Crystal; Space group; System; Method; Calculated energy band gap [eV]
Ga2AlNAs2; I-4m2; -; PBE+D4; 0.0
SnTiCd₂O₆; R3; ε_biax = -0.8% in the (0001) plane; GGA-PBEsol; 2.2